Within DFT (PBEsol), ordered Ga$_{0.4}$Al$_{0.6}$As$_{0.8}$Sb$_{0.2}$ (11$\bar{2}$0) [#160] (thickness t = 8.2 Å) is found to have an average distance from each atom to its closest neighbor of 2.464 Å, a distance between the top and bottom atomic planes of the slab of 7.342 Å and a shortest interatomic contact of 2.422 Å.
TiMoN$_2$ [#156] was studied in DFT (PBEsol), where its a equals 2.845 Å and its c-axis lattice parameter equals 11.03 Å.